Computed values

Calculations on Pd$_3$Au$_4$ [I4/mmm, no. 139] (fixed Au$_4$Cu$_3$ cell) with EAM (force field) (remark: doubtful: it relaxed to a cell whose proportions differ from the given one's by over 8%) yield a lowest q = 0 optical phonon frequency ν$_{opt}$ (minus sign if imaginary) of 54.19 1/cm.